Task: estimate the r2SCAN+rVV10 result for an I41md TaP(001)/Fm-3m GeTe(100) stack (remark: this method failed a lab check: work of separation).
Answer: work per unit area to separate the interface into two free surfaces 1.32 J/m^2

Q: What does r2SCAN+rVV10 give for a P63/mmc NiSb(0001)/P42/nmc Zn3P2(101) stack (remark: this method failed a lab check: work of separation)?
A: The work per unit area to separate the interface into two free surfaces is 1.75 J/m^2.

Q: What does r2SCAN+rVV10 give for an I-42m Cu2HgSiTe4(110)/Pn-3m Cu2O(110) stack?
A: The work per unit area to separate the interface into two free surfaces is 0.86 J/m^2 and the interfacial dipole is 0.66 eV.

Q: What does r2SCAN+rVV10 give for an I-42d SiO2(100)/Fm-3m SnF3(110) stack?
A: The work per unit area to separate the interface into two free surfaces is 1.19 J/m^2 and the interfacial dipole is -0.16 eV.

Q: What does r2SCAN+rVV10 give for an I41md NbAs(001)/Fm-3m YB12(100) stack (remark: the work of separation and contact potential missed their lab checks)?
A: The work per unit area to separate the interface into two free surfaces is 2.85 J/m^2.

Q: What does r2SCAN+rVV10 give for a Fm-3m Pb(111)/Pa-3 PdSb2(111) stack?
A: The work per unit area to separate the interface into two free surfaces is 1.09 J/m^2 and the contact potential difference Φ(Pb) − Φ(PdSb2) is -0.82 eV.

Q: What does r2SCAN+rVV10 give for a Fd-3m C(110)/Fddd Sc2S3(001) stack?
A: The work per unit area to separate the interface into two free surfaces is 0.94 J/m^2 and the interfacial dipole is 0.81 eV.

Q: What does r2SCAN+rVV10 give for an I-43d Bi4Si3O12(100)/I41/a CaMoO4(001) stack?
A: The work per unit area to separate the interface into two free surfaces is 0.56 J/m^2 and the interfacial dipole is -0.31 eV.

Task: estimate the r2SCAN+rVV10 result for Fd-3m Ge(111) on Fd-3m Si(111).
Answer: work per unit area to separate the interface into two free surfaces 3.20 J/m^2 and interfacial dipole 0.33 eV

Task: estimate the r2SCAN+rVV10 result for a R-3m KLaTe2(01-12)/I-42m Zr3GeO8(101) stack.
Answer: work per unit area to separate the interface into two free surfaces 1.00 J/m^2 and interfacial dipole 1.90 eV

Q: What does r2SCAN+rVV10 give for an I41md TaP(001)/P4/nmm BiOF(001) stack (remark: this method failed a lab check: work of separation)?
A: The work per unit area to separate the interface into two free surfaces is 0.42 J/m^2.

Q: What does r2SCAN+rVV10 give for Tl(0001) on TiO2(100) (rutile structure) (remark: this method failed a lab check: a work of adhesion's change between two substrates)?
A: The reversible work per unit area to separate the interface into two free surfaces is 0.61 J/m^2, the work of adhesion Wad (at most 2γ_metal) is 0.61 J/m^2 and the wetting angle is 72 degrees.

Task: estimate the r2SCAN+rVV10 result for a P63/mmc Ru(10-11)/P3221 SiO2(10-10) stack (remark: this method failed a lab check: work of separation).
Answer: work per unit area to separate the interface into two free surfaces 1.93 J/m^2

Q: What does r2SCAN+rVV10 give for an I4mm Pb2ZrTiO6(100) [perovskite (110)]/Pm-3m CsPbF3(110) stack?
A: The work per unit area to separate the interface into two free surfaces is 0.80 J/m^2 and the interfacial dipole is 0.28 eV.

Q: What does r2SCAN+rVV10 give for a P-4m2 AlInAs2(112) [zincblende (110)]/Ia-3d Y3Al5O12(110) stack?
A: The work per unit area to separate the interface into two free surfaces is 1.12 J/m^2 and the interfacial dipole is 1.38 eV.

Task: estimate the r2SCAN+rVV10 result for the LaScO3(010)/Sn(100) interface (remark: this method failed a lab check: a work of adhesion's change between two substrates).
Answer: reversible work per unit area to separate the interface into two free surfaces 0.51 J/m^2, work of adhesion Wad (at most 2γ_metal) 0.51 J/m^2 and wetting angle 98 degrees

Task: estimate the r2SCAN+rVV10 result for a P63mc CdS(0001)A/R-3c Al2O3(0001) stack.
Answer: work per unit area to separate the interface into two free surfaces 1.26 J/m^2 and interfacial dipole -0.11 eV

Task: estimate the r2SCAN+rVV10 result for the LiGaO2(100)/Os(0001) interface (remark: this method failed a lab check: a work of adhesion's change between two substrates).
Answer: reversible work per unit area to separate the interface into two free surfaces 1.62 J/m^2, work of adhesion Wad (at most 2γ_metal) 1.62 J/m^2 and wetting angle 124 degrees

Task: estimate the r2SCAN+rVV10 result for a Fm-3m SrO(100)/P63mc AlN(11-20) stack.
Answer: work per unit area to separate the interface into two free surfaces 2.34 J/m^2, minimum atom–atom distance between film and substrate 1.99 Å and interfacial dipole -4.33 eV

Task: estimate the r2SCAN+rVV10 result for an I4/mcm Ni2B(110)/Fd-3m Ge(111) stack (remark: this method failed a lab check: work of separation).
Answer: work per unit area to separate the interface into two free surfaces 3.36 J/m^2

Task: estimate the r2SCAN+rVV10 result for P63/mmc MoS2(0001) on P63mc AlN(0001)A.
Answer: work per unit area to separate the interface into two free surfaces 0.72 J/m^2, minimum atom–atom distance between film and substrate 1.60 Å and interfacial dipole 0.38 eV

Q: What does r2SCAN+rVV10 give for a F-43m Li2AgSb(110)/R-3m CuRhO2(10-14) stack?
A: The work per unit area to separate the interface into two free surfaces is 1.96 J/m^2.

Task: estimate the r2SCAN+rVV10 result for an I-42d SiO2(100)/F-43m TiNiSn(110) stack.
Answer: work per unit area to separate the interface into two free surfaces 1.41 J/m^2 and interfacial dipole 0.63 eV

Task: estimate the r2SCAN+rVV10 result for a P63mc ZnS(0001)A [4H polytype]/Fm-3m CeO2(111) stack.
Answer: work per unit area to separate the interface into two free surfaces 1.16 J/m^2, minimum atom–atom distance between film and substrate 2.02 Å and interfacial dipole 0.74 eV

Q: What does r2SCAN+rVV10 give for Pnma Sb2Se3(101) on P-43m Cu3NbS4(110)?
A: The work per unit area to separate the interface into two free surfaces is 0.27 J/m^2 and the interfacial dipole is -1.93 eV.

Task: estimate the r2SCAN+rVV10 result for a F-43m AlAs(111)A/Pnma PbBr2(001) stack.
Answer: work per unit area to separate the interface into two free surfaces 0.55 J/m^2, minimum atom–atom distance between film and substrate 2.39 Å and interfacial dipole 0.38 eV

Q: What does r2SCAN+rVV10 give for a C2/m BiSe2(100)/F-43m InAs(110) stack?
A: The work per unit area to separate the interface into two free surfaces is 0.80 J/m^2 and the interfacial dipole is 0.55 eV.

Q: What does r2SCAN+rVV10 give for a F-43m ZnTe(110)/P3221 SiO2(01-11) stack?
A: The work per unit area to separate the interface into two free surfaces is 0.15 J/m^2, the minimum atom–atom distance between film and substrate is 3.39 Å and the interfacial dipole is 0.04 eV.

Task: estimate the r2SCAN+rVV10 result for Ca(111) on Mo2C(101) (ζ-Fe2N structure).
Answer: reversible work per unit area to separate the interface into two free surfaces 2.40 J/m^2, work of adhesion Wad (at most 2γ_metal) 1.05 J/m^2 and wetting angle 0 degrees

Task: estimate the r2SCAN+rVV10 result for I-42m Ag2ZnSnS4(001) on Fd-3m La2Sn2O7(100).
Answer: work per unit area to separate the interface into two free surfaces 1.17 J/m^2

Task: estimate the r2SCAN+rVV10 result for a Pnma BaCu2S2(100)/P21 AsS2(100) stack.
Answer: work per unit area to separate the interface into two free surfaces 0.89 J/m^2 and interfacial dipole 0.30 eV

Q: What does r2SCAN+rVV10 give for NiAl(110) on LiAlO2(100) (γ-LiAlO2 structure) (remark: this method failed a lab check: a work of adhesion's change between two substrates)?
A: The reversible work per unit area to separate the interface into two free surfaces is 0.75 J/m^2 and the work of adhesion Wad (at most 2γ_metal) is 0.75 J/m^2.